Benchmark for CoRh2S4 (Fd-3m)

Lattice constant a. Calculations give 9.515 Å with PBEsol and 9.604 Å with r2SCAN. In the lab it is 9.74 Å (spinel), 9.71 Å (spinel) and 9.8 Å (spinel).